Computed values

Pb6STe5 (space group C2/m, monoclinic), -1% biaxial strain in the (010) plane; r2SCAN meta-GGA (remark: doubtful); harmonic mean of the directional hole effective masses 0.132 m_e
Mg3Zn3S2Se4 (space group Cm, monoclinic); r2SCAN meta-GGA; harmonic mean of the directional hole effective masses 0.560 m_e